Computed values

Ta2Zr2In2AlGa in P4mm, 3 + 3 superlattice by WC → calculated band gap 0.0 eV